Simulation summary

ωB97M-V/SMD//B3LYP-D4 gives water attack facilitated by H<sub>3</sub>PO<sub>4</sub>(aq) on the SiN_x model cluster Si(NHSiH<sub>3</sub>)(OH)<sub>2</sub>-NHSiH<sub>3</sub> with rupture of the Si–N bond (3 additional explicit H₂O, etchant at 1 mol L⁻¹, associative reaction path) (remark: this method missed its lab check; the change with temperature is unreliable; another of the molecules may react from a side branch more easily; ωB97M-V's Si-N barriers are far below those from measured etch rates) a Gibbs energy barrier at 80 °C (largest rise from the reactants or any minimum reached first) of 63.1 kJ/mol and a Gibbs energy barrier at 160 °C (largest rise from the reactants or any minimum reached first) of 81.1 kJ/mol.
ωB97M-V/SMD//B3LYP-D4 predicts that Si–N bond cleavage in the silicon nitride cluster model Si(NHSiH<sub>3</sub>)<sub>2</sub>(OH)-NHSiH<sub>3</sub> by F⁻ with NH<sub>4</sub>⁺ in aqueous solution (microsolvated by 3 additional H2O, c(preassociated etchant) = 1 mol/L, associative path) (remark: this method missed its lab check; the change with temperature is unreliable; ωB97M-V's Si-N barriers are far below those from measured etch rates) has a Gibbs energy barrier at 80 °C (largest rise from the reactants or any minimum reached first) of 56.2 kJ/mol and a log10 of the Eyring rate per bond in s⁻¹ (80 °C, 1 mol/L of preassociated etchant) of 4.6.
ωB97M-V/SMD//B3LYP-D4 gives the Si-Si bond-breaking attack of NH<sub>2</sub>O⁻(aq) on the Si(SiH<sub>3</sub>)<sub>3</sub>-SiH<sub>3</sub> cluster model of silicon (3 additional explicit H₂O, etchant at 1 mol L⁻¹, associative reaction path) (remark: this method missed its lab check; the change with temperature is unreliable) a Gibbs energy barrier at 80 °C (largest rise from the reactants or any minimum reached first) of 97.8 kJ/mol and a log10 of the Eyring rate per bond in s⁻¹ (80 °C, 1 mol/L of etchant) of -1.6.
ωB97M-V/SMD//B3LYP-D4 gives the aqueous cleavage of the Ge-H bond of GeH2(SiH3)-H (a cluster model of SiGe) by water (helped by NH3) (3 further explicit waters, etchant at 1 mol/L, direct path with no adduct) (remark: this method missed its lab check; the change with temperature is unreliable; ωB97M-V's barriers for Ge and SiGe are far above those from measured etch rates) a Gibbs energy barrier at 80 °C (largest rise from the reactants or any minimum reached first) of 155.5 kJ/mol and a log10 of the Eyring rate per bond in s⁻¹ (80 °C, 1 mol/L of etchant) of -10.1.
ωB97M-V/SMD//B3LYP-D4 predicts that peracetic acid oxidation of the Ge–Ge bond of the Ge model cluster Ge(OH)F<sub>2</sub>–GeH<sub>3</sub> in water (multistep oxidation in 1 M etchant with 3 extra explicit solvent waters) (remark: this method missed its lab check; the change with temperature is unreliable; B3LYP-D4 and ωB97M-V disagree, so the saddle may be misplaced; ωB97M-V's barriers for Ge and SiGe are far above those from measured etch rates) has a Gibbs energy barrier at 80 °C (largest rise from the reactants or any minimum reached first) of 105.5 kJ/mol and a log10 of the Eyring rate per bond in s⁻¹ (80 °C, 1 mol/L of etchant) of -2.7.
ωB97M-V/SMD//B3LYP-D4 predicts that the reaction of the F⁻ anion with Zr(OH)<sub>3</sub>–OZr(OH)<sub>3</sub> (model compound for ZrO<sub>2</sub>) that cleaves the Zr–O linkage in water (microsolvated by 4 extra waters, 1 mol/L etchant, metal binds the entering ligand first) (remark: this method missed its lab check; the change with temperature is unreliable; the metal has fewer neighbors than in many solids, so may react far more easily than its film; the metal may hold too few waters; ωB97M-V's barriers on metals are below measured ones; forms with a further bridge, which can be much lower, were left out) has a Gibbs energy barrier at 80 °C (largest rise from the reactants or any minimum reached first) of 53.2 kJ/mol and a log10 of the Eyring rate per bond in s⁻¹ (80 °C, 1 mol/L of etchant) of 5.0.
ωB97M-V/SMD//B3LYP-D4 predicts that the aqueous oxidation of the Si-Ge bond in SiH<sub>3</sub>-GeH<sub>3</sub>, a cluster model of SiGe, by peracetic acid with HF (1 mol dm⁻³ preassociated etchant, 3 further water molecules treated explicitly, oxidation in one elementary step) (remark: this method missed its lab check; the change with temperature is unreliable; ωB97M-V's barriers for Ge and SiGe are far above those from measured etch rates) has a Gibbs energy barrier at 80 °C (largest rise from the reactants or any minimum reached first) of 127.9 kJ/mol and a log10 of the Eyring rate per bond in s⁻¹ (80 °C, 1 mol/L of preassociated etchant) of -6.0.
ωB97M-V/SMD//B3LYP-D4 predicts that the oxidation of the In–P bond in the InP cluster model In(OH)<sub>2</sub>(H<sub>2</sub>O)-PH<sub>2</sub> by H<sub>2</sub>O<sub>2</sub> in aqueous solution (multistep oxidation in 1 M etchant with 4 extra explicit solvent waters) (remark: this method missed its lab check; the change with temperature is unreliable; B3LYP-D4 and ωB97M-V disagree, so the saddle may be misplaced; probably too high, as this functional overestimates saddles with a long O-O bond; the metal has fewer neighbors than in many solids, so may react far more easily than its film; the metal may hold too few waters; ωB97M-V's barriers on metals are below measured ones) has a Gibbs energy barrier at 80 °C (largest rise from the reactants or any minimum reached first) of 117.2 kJ/mol and a log10 of the Eyring rate per bond in s⁻¹ (80 °C, 1 mol/L of etchant) of -4.5.
ωB97M-V/SMD//B3LYP-D4 gives H<sub>3</sub>PO<sub>4</sub>-mediated Si–Ge bond hydrolysis in SiH(GeH<sub>3</sub>)<sub>2</sub>–GeH<sub>3</sub> (SiGe cluster model) in water (reactants plus 3 explicit H2O, etchant conc. 1 M, direct non-adduct route) (remark: this method missed its lab check; the change with temperature is unreliable; ωB97M-V's barriers for Ge and SiGe are far above those from measured etch rates) a Gibbs energy barrier at 80 °C (largest rise from the reactants or any minimum reached first) of 143.4 kJ/mol, a log10 of the Eyring rate per bond in s⁻¹ (80 °C, 1 mol/L of etchant) of -8.3, a Gibbs energy barrier at 160 °C (largest rise from the reactants or any minimum reached first) of 159.1 kJ/mol and a log10 of the Eyring rate per bond in s⁻¹ (160 °C, 1 mol/L of etchant) of -6.2.
ωB97M-V/SMD//B3LYP-D4 predicts that acid hydrolysis of the Si–O bond in the SiO<sub>2</sub> cluster model Si(OH)<sub>3</sub>-OSi(OSiH<sub>3</sub>)<sub>3</sub> by aqueous H<sub>3</sub>O⁺ (3 additional explicit H₂O, etchant at 1 mol L⁻¹, associative reaction path) (remark: this method missed its lab check; the change with temperature is unreliable; probably too high, as the hydronium must stay beside the bond) has a Gibbs energy barrier at 80 °C (largest rise from the reactants or any minimum reached first) of 98.5 kJ/mol, a log10 of the Eyring rate per bond in s⁻¹ (80 °C, 1 mol/L of etchant) of -1.7, a Gibbs energy barrier at 160 °C (largest rise from the reactants or any minimum reached first) of 116.2 kJ/mol and a log10 of the Eyring rate per bond in s⁻¹ (160 °C, 1 mol/L of etchant) of -1.1.
ωB97M-V/SMD//B3LYP-D4 predicts that the aqueous oxidation of the Si-Si bond of Si(SiH3)3-SiH3 (a cluster model of silicon) by H2O2 with HF (3 further explicit waters, etchant at 1 mol/L, its parts already together, multistep oxidation) (remark: this method missed its lab check; the change with temperature is unreliable) has a Gibbs energy barrier at 80 °C (largest rise from the reactants or any minimum reached first) of 126.1 kJ/mol and a log10 of the Eyring rate per bond in s⁻¹ (80 °C, 1 mol/L of preassociated etchant) of -5.8.
ωB97M-V/SMD//B3LYP-D4 gives acid hydrolysis of the Zr–O bond in the ZrO<sub>2</sub> cluster model Zr(OH)<sub>3</sub>-OZr(OH)<sub>3</sub> by aqueous H<sub>3</sub>O⁺ (hydrolytic pathway, 1 M etchant, 6 added explicit waters) (remark: this method missed its lab check; the change with temperature is unreliable; the metal has fewer neighbors than in many solids, so may react far more easily than its film; the metal may hold too few waters; ωB97M-V's barriers on metals are below measured ones; forms with a further bridge, which can be much lower, were left out) a Gibbs energy barrier at 80 °C (largest rise from the reactants or any minimum reached first) of 63.7 kJ/mol, a log10 of the Eyring rate per bond in s⁻¹ (80 °C, 1 mol/L of etchant) of 3.4, a Gibbs energy barrier at 160 °C (largest rise from the reactants or any minimum reached first) of 64.5 kJ/mol and a log10 of the Eyring rate per bond in s⁻¹ (160 °C, 1 mol/L of etchant) of 5.2.
ωB97M-V/SMD//B3LYP-D4 gives the aqueous cleavage of the Ti-O bond of Ti(OH)3-OTi(OH)3 (a cluster model of TiO2) by F⁻ (2 further explicit waters, etchant at 1 mol/L, a path on which the metal first binds the new group) (remark: this method missed its lab check; the change with temperature is unreliable; the metal has fewer neighbors than in many solids, so may react far more easily than its film; the metal may hold too few waters; ωB97M-V's barriers on metals are below measured ones; forms with a further bridge, which can be much lower, were left out) a Gibbs energy barrier at 80 °C (largest rise from the reactants or any minimum reached first) of 41.9 kJ/mol and a log10 of the Eyring rate per bond in s⁻¹ (80 °C, 1 mol/L of etchant) of 6.7.
ωB97M-V/SMD//B3LYP-D4 predicts that the Ge(GeH<sub>3</sub>)<sub>3</sub>-H germanium model cluster with its Ge-H bond oxidized by H<sub>2</sub>O<sub>2</sub> + HF in aqueous solution (1 mol dm⁻³ preassociated etchant, 3 further water molecules treated explicitly, oxidation in one elementary step) (remark: this method missed its lab check; the change with temperature is unreliable; B3LYP-D4 and ωB97M-V disagree, so the saddle may be misplaced; probably too high, as this functional overestimates saddles with a long O-O bond; ωB97M-V's barriers for Ge and SiGe are far above those from measured etch rates) has a Gibbs energy barrier at 80 °C (largest rise from the reactants or any minimum reached first) of 149.4 kJ/mol and a log10 of the Eyring rate per bond in s⁻¹ (80 °C, 1 mol/L of preassociated etchant) of -9.2.
ωB97M-V/SMD//B3LYP-D4 predicts that H<sub>3</sub>PO<sub>4</sub> cleavage of the Si-O bond of SiH(CH<sub>3</sub>)<sub>2</sub>-OSiH<sub>3</sub>, a cluster model of a silylated oxide or low-k film, in water (reactants plus 3 explicit H2O, etchant conc. 1 M, direct non-adduct route) (remark: this method missed its lab check; the change with temperature is unreliable) has a Gibbs energy barrier at 80 °C (largest rise from the reactants or any minimum reached first) of 98.9 kJ/mol, a log10 of the Eyring rate per bond in s⁻¹ (80 °C, 1 mol/L of etchant) of -1.8, a Gibbs energy barrier at 160 °C (largest rise from the reactants or any minimum reached first) of 113.7 kJ/mol and a log10 of the Eyring rate per bond in s⁻¹ (160 °C, 1 mol/L of etchant) of -0.8.
ωB97M-V/SMD//B3LYP-D4 gives the aqueous cleavage of the Sn-O bond of Sn(OH)3-OGa(OH)2(H2O) (a cluster model of an oxide of In, Ga, Zn or Sn, such as IGZO or ITO) by acid hydrolysis with H3O⁺ (hydrolytic pathway, 1 M etchant, 3 added explicit waters) (remark: this method missed its lab check; the change with temperature is unreliable; the metal has fewer neighbors than in many solids, so may react far more easily than its film; the metal may hold too few waters; ωB97M-V's barriers on metals are below measured ones; forms with a further bridge, which can be much lower, were left out) a Gibbs energy barrier at 80 °C (largest rise from the reactants or any minimum reached first) of 52.7 kJ/mol, a log10 of the Eyring rate per bond in s⁻¹ (80 °C, 1 mol/L of etchant) of 5.1, a Gibbs energy barrier at 160 °C (largest rise from the reactants or any minimum reached first) of 55.1 kJ/mol and a log10 of the Eyring rate per bond in s⁻¹ (160 °C, 1 mol/L of etchant) of 6.3.
ωB97M-V/SMD//B3LYP-D4 gives the aqueous oxidation of the Ge-H bond of Ge(SiH3)3-H (a cluster model of SiGe) by ClO⁻ (3 further explicit waters, etchant at 1 mol/L, one-step oxidation) (remark: this method missed its lab check; the change with temperature is unreliable; B3LYP-D4 and ωB97M-V disagree, so the saddle may be misplaced; only the oxidant's O transfer was searched, and its Cl transfer may be much faster; ωB97M-V's barriers for Ge and SiGe are far above those from measured etch rates) a Gibbs energy barrier at 80 °C (largest rise from the reactants or any minimum reached first) of 121.9 kJ/mol and a log10 of the Eyring rate per bond in s⁻¹ (80 °C, 1 mol/L of etchant) of -5.2.
ωB97M-V/SMD//B3LYP-D4 gives H<sub>3</sub>O⁺-promoted acid hydrolysis of the B–O bond of the B(OH)<sub>2</sub>–OSi(OH)<sub>3</sub> cluster in water (model of borosilicate glass) (2 additional explicit H₂O, etchant at 1 mol L⁻¹, associative reaction path) (remark: this method missed its lab check; the change with temperature is unreliable; probably too high, as the hydronium must stay beside the bond) a Gibbs energy barrier at 80 °C (largest rise from the reactants or any minimum reached first) of 75.6 kJ/mol, a log10 of the Eyring rate per bond in s⁻¹ (80 °C, 1 mol/L of etchant) of 1.7, a Gibbs energy barrier at 160 °C (largest rise from the reactants or any minimum reached first) of 90.1 kJ/mol and a log10 of the Eyring rate per bond in s⁻¹ (160 °C, 1 mol/L of etchant) of 2.1.
ωB97M-V/SMD//B3LYP-D4 predicts that the oxidation of the Si-H bond of Si(OH)<sub>3</sub>-H by H<sub>2</sub>O<sub>2</sub> in aqueous HCl (3 additional explicit water molecules, 1 M preassociated etchant, stepwise oxidation) (remark: this method missed its lab check; the change with temperature is unreliable) has a Gibbs energy barrier at 80 °C (largest rise from the reactants or any minimum reached first) of 122.3 kJ/mol and a log10 of the Eyring rate per bond in s⁻¹ (80 °C, 1 mol/L of preassociated etchant) of -5.2.
ωB97M-V/SMD//B3LYP-D4 gives HF attack on an AlCl2(H2O)-OAl(OH)2(H2O) cluster representing Al2O3 with Al–O bond rupture in aqueous medium (3 further explicit waters, etchant at 1 mol/L, a path on which the metal first binds the new group) (remark: this method missed its lab check; the change with temperature is unreliable; the metal has fewer neighbors than in many solids, so may react far more easily than its film; the metal may hold too few waters; ωB97M-V's barriers on metals are below measured ones; forms with a further bridge, which can be much lower, were left out) a Gibbs energy barrier at 80 °C (largest rise from the reactants or any minimum reached first) of 39.4 kJ/mol and a log10 of the Eyring rate per bond in s⁻¹ (80 °C, 1 mol/L of etchant) of 7.0.
ωB97M-V/SMD//B3LYP-D4 predicts that Ga–N bond cleavage in GaCl<sub>2</sub>(H<sub>2</sub>O)-NHGa(OH)<sub>2</sub>(H<sub>2</sub>O) (a cluster model of GaN) by H<sub>3</sub>PO<sub>4</sub> in aqueous solution (microsolvated by 3 extra waters, 1 mol/L etchant, metal binds the entering ligand first) (remark: this method missed its lab check; the change with temperature is unreliable; the metal has fewer neighbors than in many solids, so may react far more easily than its film; the metal may hold too few waters; ωB97M-V's barriers on metals are below measured ones; forms with a further bridge, which can be much lower, were left out) has a Gibbs energy barrier at 80 °C (largest rise from the reactants or any minimum reached first) of 58.8 kJ/mol, a log10 of the Eyring rate per bond in s⁻¹ (80 °C, 1 mol/L of etchant) of 4.2, a Gibbs energy barrier at 160 °C (largest rise from the reactants or any minimum reached first) of 68.8 kJ/mol and a log10 of the Eyring rate per bond in s⁻¹ (160 °C, 1 mol/L of etchant) of 4.7.
ωB97M-V/SMD//B3LYP-D4 gives the breaking of the Si-O bond in a cluster model of SiO<sub>2</sub>, Si(OSiH<sub>3</sub>)F<sub>2</sub>-OSiH<sub>3</sub>, on reaction with OH⁻ in the aqueous phase (2 additional explicit H₂O, etchant at 1 mol L⁻¹, associative reaction path) (remark: this method missed its lab check; the change with temperature is unreliable) a Gibbs energy barrier at 80 °C (largest rise from the reactants or any minimum reached first) of 61.0 kJ/mol and a log10 of the Eyring rate per bond in s⁻¹ (80 °C, 1 mol/L of etchant) of 3.8.
ωB97M-V/SMD//B3LYP-D4 gives the aqueous cleavage of the Si-N bond of Si(NH2)2(OH)-NHSiH3 (a cluster model of silicon nitride) by water (no further explicit waters, etchant at 1 mol/L, associative path) (remark: this method missed its lab check; the change with temperature is unreliable; probably overstates the barrier, as another protonated group would leave first; ωB97M-V's Si-N barriers are far below those from measured etch rates) a Gibbs energy barrier at 80 °C (largest rise from the reactants or any minimum reached first) of 100.8 kJ/mol, a log10 of the Eyring rate per bond in s⁻¹ (80 °C, in pure water) of -2.0, a Gibbs energy barrier at 160 °C (largest rise from the reactants or any minimum reached first) of 107.9 kJ/mol and a log10 of the Eyring rate per bond in s⁻¹ (160 °C, in pure water) of -0.1.
ωB97M-V/SMD//B3LYP-D4 gives Si–N bond cleavage in the silicon oxynitride cluster model Si(OSiH<sub>3</sub>)(NH<sub>2</sub>)<sub>2</sub>-NHSiH<sub>3</sub> by H<sub>3</sub>PO<sub>4</sub> together with H<sub>3</sub>O⁺ in aqueous solution (microsolvated by 3 additional H2O, c(preassociated etchant) = 1 mol/L, associative path) (remark: this method missed its lab check; the change with temperature is unreliable; probably overstates the barrier, as another protonated group would leave first; ωB97M-V's Si-N barriers are far below those from measured etch rates) a Gibbs energy barrier at 80 °C (largest rise from the reactants or any minimum reached first) of 38.5 kJ/mol, a log10 of the Eyring rate per bond in s⁻¹ (80 °C, 1 mol/L of preassociated etchant) of 7.2, a Gibbs energy barrier at 160 °C (largest rise from the reactants or any minimum reached first) of 40.8 kJ/mol and a log10 of the Eyring rate per bond in s⁻¹ (160 °C, 1 mol/L of preassociated etchant) of 8.0.